Computed values

## Si vacancy with added H near the interface of SiO2 on Si(001) (model 2), 2.7 Å into the Si from interface 1
DFT (r2SCAN) results
remark: one site in one model; includes a wider rearrangement of the stack; not checked against measurements
binding energy (positive if bound) relative to interstitial H 7.0 Å into the Si (Fermi level at the VBM of Si): 1.68 eV
binding energy (positive if bound) relative to interstitial H 7.0 Å into the Si (Fermi level at mid-gap of Si): 2.05 eV
binding energy (positive if bound) relative to interstitial H 7.0 Å into the Si (Fermi level at the CBM of Si): 2.01 eV

## ferroelectric orthorhombic HfO2, C_O, on the O site with 4 Hf neighbours at a mean 2.18 Å, net spin 0 μB at charge +6 and 1 μB at charge +5, in a metastable form at charge +6
hybrid DFT (HSE06) results
remark: it has rearranged away from the named sites; one charge is never the lowest (negative U); an unsure charge correction; a lower structure may be missing; such values missed their lab check
emission width at 0 K (electron capture at charge +6): 0.53 eV